Calculated properties

At the r²SCAN level, an O vacancy plus N close to the interface between monoclinic-phase HfO2(001) and amorphous SiO2 (located in the monoclinic-phase HfO2, 0.8 Å off interface #2) (remark: one site in one model; not checked against measurements) shows a binding energy (positive if bound) relative to a free N atom (charge +1 before and after) of 4.17 eV, a binding energy (positive if bound) relative to a free N atom (charge 0 before and after) of 5.87 eV, a binding energy (positive if bound) relative to a free N atom (charge -1 before and after) of 8.70 eV and a binding energy (positive if bound) relative to a free N atom (Fermi level at the CBM of monoclinic HfO2) of 8.70 eV.